## B2 LaMg (Pm-3m), -0.5% biaxial strain in the (110) plane
PET-OMAD-S (machine-learned potential) results
lowest zone-center optical phonon frequency (negative if imaginary): 190.5 cm-1